Calculated properties

compound; space group; case; functional; remark; pair separation r(F–S) for the most stable structure identified [Å]
Mo; Im-3m; F-S pair, with F off-centre on a vacant Mo site and S on the Mo site,, supercell size: 108 sites; r²SCAN; the two sharing one site, which wasn't tried, may be lower; 2.67